Computed values

| formula | symmetry | functional | ΔEf [eV per atom] | experiment |
|---|---|---|---|---|
| CrMoN2 | P6_3/mmc, No. 194 | r2SCAN meta-GGA | -0.49 | - |
| ZnFe2O4 (ZFO) | R-3m, No. 166 | r2SCAN+U | -1.58 | ZnFe2O4 (Fd-3m): formation enthalpy = -1171.6 kJ/mol (298 K) |
| Ni7Ga2O10 | P-3m1, No. 164 | r2SCAN+U | -1.44 | - |
| CuCr2O7 (copper(II) dichromate) | C2/c, No. 15 | DFT (PBE) | -1.49 | - |
| MnCoZnAs | I4_1/amd, No. 141 | r2SCAN meta-GGA | -0.17 | - |
| NaBa2ReO6 | Fm-3m | DFT (PBE) | -2.32 | - |
| SrSiF6 (strontium fluorosilicate) | R-3m, No. 166 | PBE0 | -3.68 | - |
| LiBaBi | P213 | r2SCAN meta-GGA | -0.93 | - |